1. Pd2AuBi [Fm-3m, cubic]: DFT-r2SCAN 11 component of the elastic stiffness tensor in Voigt notation 144 GPa, 12 component of the elastic stiffness tensor in Voigt notation 127 GPa, 44 component of the elastic stiffness tensor in Voigt notation 41.4 GPa
2. Zn2PdF8 [C2/m, monoclinic]: DFT-r2SCAN 11 component of the elastic stiffness tensor in Voigt notation 123 GPa, 12 component of the elastic stiffness tensor in Voigt notation 44.2 GPa, 13 component of the elastic stiffness tensor in Voigt notation 64.0 GPa, 22 component of the elastic stiffness tensor in Voigt notation 172 GPa, 23 component of the elastic stiffness tensor in Voigt notation 48.6 GPa, 33 component of the elastic stiffness tensor in Voigt notation 121 GPa
3. UO2F2 (uranyl fluoride) [R-3m, rhombohedral]: r2SCAN+rVV10 11 component of the elastic stiffness tensor in Voigt notation 187 GPa, 12 component of the elastic stiffness tensor in Voigt notation 101 GPa, 13 component of the elastic stiffness tensor in Voigt notation 7.8 GPa, 33 component of the elastic stiffness tensor in Voigt notation 17.8 GPa, 44 component of the elastic stiffness tensor in Voigt notation 15.4 GPa, 14 component of the elastic stiffness tensor in Voigt notation 6.0 GPa
4. C11H13NO [P2_1, monoclinic]: r2SCAN+rVV10 44 component of the elastic stiffness tensor in Voigt notation 4.9 GPa, 55 component of the elastic stiffness tensor in Voigt notation 5.0 GPa, 66 component of the elastic stiffness tensor in Voigt notation 14.0 GPa, 15 component of the elastic stiffness tensor in Voigt notation 0.7 GPa, 25 component of the elastic stiffness tensor in Voigt notation -0.6 GPa, 35 component of the elastic stiffness tensor in Voigt notation 0.5 GPa
5. C2H4Ba2F2O6S2 [P2_1/c, monoclinic]: r2SCAN+rVV10 11 component of the elastic stiffness tensor in Voigt notation 61.4 GPa, 12 component of the elastic stiffness tensor in Voigt notation 35.2 GPa, 13 component of the elastic stiffness tensor in Voigt notation 36.0 GPa, 22 component of the elastic stiffness tensor in Voigt notation 55.1 GPa, 23 component of the elastic stiffness tensor in Voigt notation 28.7 GPa, 33 component of the elastic stiffness tensor in Voigt notation 79.7 GPa
6. Sr4TiN4 [P-1, triclinic]: DFT-r2SCAN 24 component of the elastic stiffness tensor in Voigt notation 11.5 GPa, 25 component of the elastic stiffness tensor in Voigt notation 14.8 GPa, 26 component of the elastic stiffness tensor in Voigt notation 5.8 GPa, 34 component of the elastic stiffness tensor in Voigt notation -10.7 GPa, 35 component of the elastic stiffness tensor in Voigt notation -12.5 GPa, 36 component of the elastic stiffness tensor in Voigt notation 3.5 GPa
7. Nb2VC2 [C2/m, monoclinic]: DFT-r2SCAN 46 component of the elastic stiffness tensor in Voigt notation -11.3 GPa
8. Nb3Te2 [I4/mmm, tetragonal]: r2SCAN+rVV10 11 component of the elastic stiffness tensor in Voigt notation 207 GPa, 12 component of the elastic stiffness tensor in Voigt notation 69.2 GPa, 13 component of the elastic stiffness tensor in Voigt notation 23.5 GPa, 33 component of the elastic stiffness tensor in Voigt notation 60.3 GPa, 44 component of the elastic stiffness tensor in Voigt notation 11.0 GPa, 66 component of the elastic stiffness tensor in Voigt notation 78.7 GPa